First-principles data

| formula | functional | result |
|---|---|---|
| TaNCl₃* → TaNCl₂* + Cl* on the N-terminated ε-TaN(101̄1) surface | rev-vdW-DF2 | Ta-Cl distance in the transition state (breaking bond) 2.92 Å; magnitude of the transition state's imaginary frequency (rigid slab) 27 cm-1; net Bader charge on the adsorbate in the transition state -1.04 e; zero-point correction to the forward barrier -0.01 eV |
| the reaction TaCl4* → TaCl3* + Cl* on Al-terminated Al3Ta(110) | rev-vdW-DF2 | Ta-Cl distance in the transition state (breaking bond) 3.36 Å; magnitude of the transition state's imaginary frequency (rigid slab) 84 cm-1; net Bader charge on the adsorbate in the transition state -2.06 e; zero-point correction to the forward barrier -0.02 eV |
| the reaction TaCl5* + H* → TaCl4* + HCl* on Si-terminated TaSi2(10-12) | rev-vdW-DF2 | Ta-Cl distance in the transition state (breaking bond) 2.81 Å; Cl-H distance in the transition state (forming bond) 1.53 Å; magnitude of the transition state's imaginary frequency (rigid slab) 691 cm-1; net Bader charge on the adsorbate in the transition state -0.82 e; zero-point correction to the forward barrier -0.10 eV |